Simulation summary

formula	space group	case	functional	remark	calculated band gap [eV]
Pb3Sn3S4Se2	P3m1	-1% uniaxial strain along [0001]	B3PW91	-	0.77
Pt3S2Se4	#164	-	r2SCAN	doubtful: the gap is so narrow that the bands may be crossed or inverted	0.11
AlFeHfMo	#99	-	PBEsol+SOC	-	0.00
InAgLaMg	#216	-	HSE06	-	0.00
Pb2Ag2ScCa	#164	-	r2SCAN	-	0.00
HfNbTi2C4	Cmmm	-	optB88-vdW	-	0.00
MoTaSi3C5	#160	-	PBEsol+DMFT	-	0.00
Nb4GeC2Sb	#187	-	HSE03	-	0.00